Simulation summary

PBEsol run on CuGe2PdSr(100) slab (space group I-4m2, #119), 4.3 Å thick finished: work function Φ = 3.62 eV
BEEF-vdW run on Co3Fe2(10-11) slab (space group R-3m, #166), 4.2 Å thick (remark: not the ground state) finished: work function Φ = 4.67 eV
PBEsol run on Nb2O6Y(010) slab (space group C2/m, #12), 5.7 Å thick finished: work function Φ = 3.20 eV
PBEsol run on Au2Cu (space group P-62m), (10-10) surface, 13.0 Å film finished: work function Φ = 5.06 eV
rVV10 run on Se8SnV2Zr (space group C2, #5), two-dimensional structure, 2-layer finished: work function Φ = 5.56 eV
SOGGA run on IrGe (space group Pnma), (100) surface, 8.3 Å film finished: work function Φ = 4.81 eV
r2SCAN run on AgY4Zn(110) slab (space group P4/mmm, #123), 10.0 Å thick finished: work function Φ = 3.05 eV
r2SCAN run on GeHfTi(001) slab (space group I4/mmm, #139), 22.1 Å thick finished: work function Φ = 3.29 eV